First-principles data

Compound	Symmetry	Functional	Lowest ω_opt(Γ) (< 0 if imaginary) [cm-1]
Cd2Zn2Se2TeS	P3m1	Stillinger-Weber (force field)	48.14